Simulation summary

| Compound | Case | Theory | Remark | Result |
|---|---|---|---|---|
| the reaction COH* → CO* + H* on Si-terminated C54-TiSi2(111) | - | harmonic transition-state theory on optB88-vdW//rev-vdW-DF2 | the same calculation in rev-vdW-DF2 missed its lab check on barriers | log10 k_fwd (s⁻¹) at 200 °C 8.1; log10 k_fwd (s⁻¹) at 300 °C 8.9; log10 k_fwd (s⁻¹) at 400 °C 9.5; log10 of the site-normalized backward rate constant in s⁻¹ at unit coverages, 300 °C -2.4 |
| surface step CHCHCHCHC* + O* → CHCCHCHC* + OH* on the (10-11) face of ruthenium | - | harmonic transition-state theory on RPBE//rev-vdW-DF2 | - | 200 °C forward rate constant per site at unit coverages, log10(k/s⁻¹) -3.6; 300 °C forward rate constant per site at unit coverages, log10(k/s⁻¹) -0.7; 400 °C forward rate constant per site at unit coverages, log10(k/s⁻¹) 1.5; log10 of the site-normalized backward rate constant in s⁻¹ at unit coverages, 300 °C 3.2 |
| reaction Ir(hfac)(CO)* → Ir(hfac)* + CO* on Ir(211) | hfac: hexafluoroacetylacetonate | harmonic transition-state theory on rev-vdW-DF2 | this method missed its lab check on barriers | log10 k_fwd (s⁻¹) at 200 °C 11.1; log10 k_fwd (s⁻¹) at 300 °C 11.5; log10 k_fwd (s⁻¹) at 400 °C 11.9; log10 of the site-normalized backward rate constant in s⁻¹ at unit coverages, 300 °C 8.2 |
| TaNF2* dissociation into TaF2* and N* on the N-terminated ε-TaN(10-11) surface | - | harmonic transition-state theory on RPBE//rev-vdW-DF2 | the saddle has no imaginary mode on a rigid slab | log10 k_fwd (s⁻¹) at 200 °C -1.1; log10 k_fwd (s⁻¹) at 300 °C 1.4; log10 k_fwd (s⁻¹) at 400 °C 3.1; log10 of the site-normalized backward rate constant in s⁻¹ at unit coverages, 300 °C 8.5 |
| bond scission of adsorbed Al(CH3)Cl that gives Al(CH3)* and Cl* on molybdenum (111) | - | harmonic transition-state theory on r2SCAN+rVV10//rev-vdW-DF2 | the same calculation in rev-vdW-DF2 missed its lab check on barriers | log10 k_fwd (s⁻¹) at 200 °C 10.3; log10 k_fwd (s⁻¹) at 300 °C 10.7; log10 k_fwd (s⁻¹) at 400 °C 11.0; log10 of the site-normalized backward rate constant in s⁻¹ at unit coverages, 300 °C 7.8 |
| the reaction Mo(HCl)NCl3* → MoNCl3* + HCl* on Mo/N-terminated β-Mo2N(001) | - | harmonic transition-state theory on rev-vdW-DF2 | this method missed its lab check on barriers; only an estimate, as no saddle converged | log10 k_fwd (s⁻¹) at 200 °C 10.5; log10 k_fwd (s⁻¹) at 300 °C 10.9; log10 k_fwd (s⁻¹) at 400 °C 11.2; log10 of the site-normalized backward rate constant in s⁻¹ at unit coverages, 300 °C 7.2 |
| HCl* dissociation to Cl* and H* on the Al/Ir-terminated IrAl(110) surface | - | harmonic transition-state theory on rev-vdW-DF2 | this method missed its lab check on barriers; the saddle is mainly another motion than the bond's breaking | log10 k_fwd (s⁻¹) at 200 °C 11.6; log10 k_fwd (s⁻¹) at 300 °C 11.7; log10 k_fwd (s⁻¹) at 400 °C 11.8; log10 of the site-normalized backward rate constant in s⁻¹ at unit coverages, 300 °C 0.3; log10 of the reactive sticking probability at 300 °C -0.3 |
| c-[CH(O)CH2CH2CHCHCH2CH2CH]* + O* → c-[CCH2CH2CH(O)CHCH2CH2CH]* + OH* on Rh(211) | - | harmonic transition-state theory on optB88-vdW//rev-vdW-DF2 | the same calculation in rev-vdW-DF2 missed its lab check on barriers | 200 °C forward rate constant per site at unit coverages, log10(k/s⁻¹) 1.5; 300 °C forward rate constant per site at unit coverages, log10(k/s⁻¹) 3.5; 400 °C forward rate constant per site at unit coverages, log10(k/s⁻¹) 4.9; log10 of the site-normalized backward rate constant in s⁻¹ at unit coverages, 300 °C 0.4 |
| surface reaction CH2CNCH2_ads → CH2N_ads + CH2C_ads at the Al/Rh-terminated (110) surface of RhAl | - | harmonic transition-state theory on optB88-vdW//rev-vdW-DF2 | the same calculation in rev-vdW-DF2 missed its lab check on barriers | log10 k_fwd (s⁻¹) at 200 °C 2.7; log10 k_fwd (s⁻¹) at 300 °C 4.6; log10 k_fwd (s⁻¹) at 400 °C 6.0; log10 of the site-normalized backward rate constant in s⁻¹ at unit coverages, 300 °C 3.9 |
| reaction Ti(N(CH3)2)2(NH)Cl* → Ti(N(CH3)2)2Cl* + NH* on N/Ti-terminated TiN(100) | - | harmonic transition-state theory on r2SCAN+rVV10//rev-vdW-DF2 | the same calculation in rev-vdW-DF2 missed its lab check on barriers | log10 k_fwd (s⁻¹) at 200 °C -16.3; log10 k_fwd (s⁻¹) at 300 °C -11.0; log10 k_fwd (s⁻¹) at 400 °C -7.3; log10 of the site-normalized backward rate constant in s⁻¹ at unit coverages, 300 °C 7.1 |
| bond scission of adsorbed CHCHCHCHCO that gives CCHCHCHCO* and H* on cobalt (0001) | - | harmonic transition-state theory on rev-vdW-DF2 | this method missed its lab check on barriers | log10 k_fwd (s⁻¹) at 200 °C 10.1; log10 k_fwd (s⁻¹) at 300 °C 10.7; log10 k_fwd (s⁻¹) at 400 °C 11.1; log10 of the site-normalized backward rate constant in s⁻¹ at unit coverages, 300 °C 9.0 |
| elementary step MoOI2* → MoOI* + I* on Si-terminated MoSi2(10-11) (hexagonal phase) | - | harmonic transition-state theory on r2SCAN+rVV10//rev-vdW-DF2 | the same calculation in rev-vdW-DF2 missed its lab check on barriers; the barrier may be too low, as DFT didn't follow the whole path | log10 k_fwd (s⁻¹) at 200 °C 5.6; log10 k_fwd (s⁻¹) at 300 °C 6.7; log10 k_fwd (s⁻¹) at 400 °C 7.5 |
| the reaction Al(CH3)3* → Al(CH3)2* + CH3* on Al-terminated γ-TiAl(110) | - | harmonic transition-state theory on r2SCAN+rVV10//rev-vdW-DF2 | the same calculation in rev-vdW-DF2 missed its lab check on barriers; the slab's lower magnetic state isn't used | log10 k_fwd (s⁻¹) at 200 °C 11.7; log10 k_fwd (s⁻¹) at 300 °C 11.8; log10 k_fwd (s⁻¹) at 400 °C 11.8; log10 of the site-normalized backward rate constant in s⁻¹ at unit coverages, 300 °C 12.4; log10 of the reactive sticking probability at 300 °C 0.0 |
| the reaction CH3CH2CHC* → CH3CHCHC* + H* on Si-terminated CoSi2(111) | - | harmonic transition-state theory on RPBE//rev-vdW-DF2 | - | log10 k_fwd (s⁻¹) at 200 °C 2.6; log10 k_fwd (s⁻¹) at 300 °C 4.3; log10 k_fwd (s⁻¹) at 400 °C 5.6; log10 of the site-normalized backward rate constant in s⁻¹ at unit coverages, 300 °C 6.7 |
| CH2CH(a) → CH2C(a) + H(a) on the Si-terminated (10-12) face of NbSi2 | - | harmonic transition-state theory on rev-vdW-DF2 | this method missed its lab check on barriers; the barrier may be far too high, as the path may not begin at the reactant's lowest pose | log10 k_fwd (s⁻¹) at 200 °C 6.4; log10 k_fwd (s⁻¹) at 300 °C 7.6; log10 k_fwd (s⁻¹) at 400 °C 8.4; log10 of the site-normalized backward rate constant in s⁻¹ at unit coverages, 300 °C 5.7 |
| dissociation of adsorbed SiCl2CH3 into adsorbed CH3 and adsorbed SiCl2 on the Ru/Si-terminated (110) surface of CsCl-type RuSi | - | harmonic transition-state theory on RPBE//rev-vdW-DF2 | - | log10 k_fwd (s⁻¹) at 200 °C -0.5; log10 k_fwd (s⁻¹) at 300 °C 1.8; log10 k_fwd (s⁻¹) at 400 °C 3.3; log10 of the site-normalized backward rate constant in s⁻¹ at unit coverages, 300 °C 7.4 |
| dissociation step *CH3N(C)CH2 → *CH3NC + *CH2 on the (111) facet of Cu | - | harmonic transition-state theory on rev-vdW-DF2 | this method missed its lab check on barriers; a stray imaginary mode, so a lower structure may lie near | log10 k_fwd (s⁻¹) at 200 °C 2.8; log10 k_fwd (s⁻¹) at 300 °C 4.7; log10 k_fwd (s⁻¹) at 400 °C 6.0; log10 of the site-normalized backward rate constant in s⁻¹ at unit coverages, 300 °C 2.0 |
| surface reaction SiH2CH2CHCH2_ads → CH2CHCH2_ads + SiH2_ads at the Co/Si-terminated (100) surface of CoSi | - | harmonic transition-state theory on r2SCAN+rVV10//rev-vdW-DF2 | the same calculation in rev-vdW-DF2 missed its lab check on barriers; the slab's lower magnetic state isn't used | log10 k_fwd (s⁻¹) at 200 °C 2.8; log10 k_fwd (s⁻¹) at 300 °C 4.5; log10 k_fwd (s⁻¹) at 400 °C 5.7; log10 of the site-normalized backward rate constant in s⁻¹ at unit coverages, 300 °C 6.5 |
| the reaction SiIOC(CH3)(CHC(CH3)(O))* → acac* + SiI* on Ni/Si-terminated NiSi(111) | acac: acetylacetonate | harmonic transition-state theory on r2SCAN+rVV10//rev-vdW-DF2 | the same calculation in rev-vdW-DF2 missed its lab check on barriers; the barrier may be too low, as DFT didn't follow the whole path | log10 k_fwd (s⁻¹) at 200 °C 7.4; log10 k_fwd (s⁻¹) at 300 °C 8.6; log10 k_fwd (s⁻¹) at 400 °C 9.4; log10 of the site-normalized backward rate constant in s⁻¹ at unit coverages, 300 °C 1.1 |
| the reaction (CH3)3CN* → CH3C(CH2)(CH3)N* + H* on Si-terminated Mo3Si(110) | - | harmonic transition-state theory on r2SCAN+rVV10//rev-vdW-DF2 | the same calculation in rev-vdW-DF2 missed its lab check on barriers | log10 k_fwd (s⁻¹) at 200 °C -1.0; log10 k_fwd (s⁻¹) at 300 °C 1.4; log10 k_fwd (s⁻¹) at 400 °C 3.0; log10 of the site-normalized backward rate constant in s⁻¹ at unit coverages, 300 °C 3.4 |
| elementary step CH2NC(CH2)N* + * → CH2CN* + CH2N* on Si-terminated NiSi2(111) | - | harmonic transition-state theory on r2SCAN+rVV10//rev-vdW-DF2 | the same calculation in rev-vdW-DF2 missed its lab check on barriers | log10 k_fwd (s⁻¹) at 200 °C 6.2; log10 k_fwd (s⁻¹) at 300 °C 7.7; log10 k_fwd (s⁻¹) at 400 °C 8.7; log10 of the site-normalized backward rate constant in s⁻¹ at unit coverages, 300 °C 9.1 |
| surface reaction Al(CH3)BrCl_ads → AlBrCl_ads + CH3_ads at the Al/Sc-terminated (111) surface of Al3Sc | - | harmonic transition-state theory on optB88-vdW//rev-vdW-DF2 | the same calculation in rev-vdW-DF2 missed its lab check on barriers | log10 k_fwd (s⁻¹) at 200 °C 2.6; log10 k_fwd (s⁻¹) at 300 °C 4.2; log10 k_fwd (s⁻¹) at 400 °C 5.4; log10 of the site-normalized backward rate constant in s⁻¹ at unit coverages, 300 °C 7.7; log10 of the reactive sticking probability at 300 °C 0.0 |
| reaction Rh(C2H4)(Cp)* → Rh(C2H4)* + (Cp)* on Si-terminated MnP-type RhSi(011) (axes b < a < c) | - | harmonic transition-state theory on rev-vdW-DF2 | this method missed its lab check on barriers; the barrier may be far too high, as the path may not begin at the reactant's lowest pose; DFT didn't follow the whole path | log10 k_fwd (s⁻¹) at 200 °C 7.0; log10 k_fwd (s⁻¹) at 300 °C 7.9; log10 k_fwd (s⁻¹) at 400 °C 8.6; log10 of the site-normalized backward rate constant in s⁻¹ at unit coverages, 300 °C 7.4 |
| CH3NC(CH3)NCH2* → CH3NC(CH3)NCH* + H* on Al/Ni-terminated NiAl(110) | - | harmonic transition-state theory on rev-vdW-DF2 | this method missed its lab check on barriers | log10 k_fwd (s⁻¹) at 200 °C 7.1; log10 k_fwd (s⁻¹) at 300 °C 8.1; log10 k_fwd (s⁻¹) at 400 °C 8.9; log10 of the site-normalized backward rate constant in s⁻¹ at unit coverages, 300 °C 9.0; log10 of the reactive sticking probability at 300 °C 0.0 |